When gaseous AlMe(NiPr2) (name: (diisopropylamido)(methyl)aluminium) is calculated with ωB97M-V//ωB97X-D3(BJ), the energy change on structural relaxation of the cation after vertical ionization is -1.35 eV and the energy of the optimised anion relative to the vertically formed anion is -0.33 eV.
When gaseous GeCl4(PMe3) (name: tetrachloro(trimethylphosphine)germanium) is calculated with ωB97M-V//ωB97X-D3(BJ), the energy change on geometry relaxation after vertical ionization of the neutral (cation breaks into loosely associated fragments) is -2.05 eV and the energy of the optimised anion relative to the vertically formed anion is -1.10 eV.
We ran ωB97M-V//ωB97X-D3(BJ) on gaseous SiCl2(SH) (name: dichloro(sulfanyl)silicon) and found that its energy change on structural relaxation of the cation after vertical ionization is -1.23 eV and its energy of the optimised anion relative to the vertically formed anion is -0.98 eV.
We ran ωB97M-V//ωB97X-D3(BJ) on gaseous Sr(O2CH)2 (name: bis(formato)strontium) and found that its change in cation energy upon geometry optimization from the neutral structure (cation rearranges) is -0.96 eV.
We ran ωB97M-V//ωB97X-D3(BJ) on gaseous GeH3(SH) (name: (sulfanyl)germane) and found that its energy change on structural relaxation of the cation after vertical ionization is -0.25 eV.
We ran ωB97M-V//ωB97X-D3(BJ) on gaseous Mo(PhEt)(CO)2 (name: dicarbonyl(ethylbenzene)molybdenum) and found that its energy change on structural relaxation of the cation after vertical ionization is -0.32 eV and its energy of the optimised anion relative to the vertically formed anion is -0.14 eV.
When gaseous TiOI (name: iodooxotitanium) is calculated with ωB97M-V//ωB97X-D3(BJ), the energy change on structural relaxation of the cation after vertical ionization is -0.55 eV.
When gaseous Ir(CO)2 (name: dicarbonyliridium) is calculated with ωB97M-V//ωB97X-D3(BJ) (remark: a ground state's spin is unsure; the ion may have a lower form), the energy change on structural relaxation of the cation after vertical ionization is -0.21 eV.
When gaseous HfCl4(SMe2) (name: tetrachloro(dimethyl sulfide)hafnium) is calculated with ωB97M-V//ωB97X-D3(BJ), the energy change on structural relaxation of the cation after vertical ionization is -0.97 eV and the energy of the optimised anion relative to the vertically formed anion is -0.39 eV.
When gaseous CpH (name: cyclopentadiene) is calculated with ωB97M-V//ωB97X-D3(BJ), the energy change on structural relaxation of the cation after vertical ionization is -0.21 eV.
We ran ωB97M-V//ωB97X-D3(BJ) on gaseous InFI2 (name: fluorodiiodoindium) and found that its energy change on structural relaxation of the cation after vertical ionization is -0.49 eV and its energy of the optimised anion relative to the vertically formed anion is -1.23 eV.
When gaseous GaMe(nPr) (name: methyl(propyl)gallium) is calculated with ωB97M-V//ωB97X-D3(BJ), the energy change on structural relaxation of the cation after vertical ionization is -1.12 eV and the energy of the optimised anion relative to the vertically formed anion is -0.41 eV.
We ran ωB97M-V//ωB97X-D3(BJ) on gaseous SiHI2 (name: diiodosilyl radical) and found that its energy change on structural relaxation of the cation after vertical ionization is -0.88 eV and its energy of the optimised anion relative to the vertically formed anion is -0.90 eV.
When gaseous ZnCl(NiPr2) (name: chloro(diisopropylamido)zinc) is calculated with ωB97M-V//ωB97X-D3(BJ), the energy change on structural relaxation of the cation after vertical ionization is -0.23 eV.
We ran ωB97M-V//ωB97X-D3(BJ) on gaseous InF3(NHMe2) (name: (dimethylamine)trifluoroindium) and found that its energy change on geometry relaxation after vertical ionization of the neutral (cation breaks into loosely associated fragments) is -2.34 eV.
We ran ωB97M-V//ωB97X-D3(BJ) on gaseous ZrCl4(NH3) (name: amminetetrachlorozirconium) and found that its energy change on structural relaxation of the cation after vertical ionization is -1.13 eV and its energy of the optimised anion relative to the vertically formed anion is -0.51 eV.
We ran ωB97M-V//ωB97X-D3(BJ) on gaseous GeMe3(OH) (name: hydroxytrimethylgermane) and found that its energy change on structural relaxation of the cation after vertical ionization is -0.73 eV.
When gaseous Hf(OH) (name: hydroxohafnium) is calculated with ωB97M-V//ωB97X-D3(BJ) (remark: spin-contaminated), the energy change on structural relaxation of the cation after vertical ionization is -0.14 eV.
We ran ωB97M-V//ωB97X-D3(BJ) on gaseous CF3OCH3 (name: methyl trifluoromethyl ether) and found that its energy change on structural relaxation of the cation after vertical ionization is -0.73 eV.
We ran ωB97M-V//ωB97X-D3(BJ) on gaseous Mo(NtBu)2(NMe2) (name: bis(tert-butylimido)(dimethylamido)molybdenum) and found that its energy change on structural relaxation of the cation after vertical ionization is -0.49 eV and its energy of the optimised anion relative to the vertically formed anion is -0.16 eV.
We ran ωB97M-V//ωB97X-D3(BJ) on gaseous Mo(O)HCl (name: chlorohydridooxomolybdenum) and found that its change in cation energy upon geometry optimization from the neutral structure (cation rearranges) is -1.36 eV and its energy of the optimised anion relative to the vertically formed anion is -0.07 eV.
When gaseous PF4 (name: phosphorus tetrafluoride) is calculated with ωB97M-V//ωB97X-D3(BJ), the energy change on structural relaxation of the cation after vertical ionization is -3.12 eV and the energy of the optimised anion relative to the vertically formed anion is -1.39 eV.
We ran ωB97M-V//ωB97X-D3(BJ) on gaseous TeHPh (name: hydrido(phenyl)tellurium) and found that its energy change on structural relaxation of the cation after vertical ionization is -0.41 eV.
When gaseous SiCl3(OiPr) (name: trichloro(isopropoxy)silane) is calculated with ωB97M-V//ωB97X-D3(BJ), the energy change on structural relaxation of the cation after vertical ionization is -0.72 eV.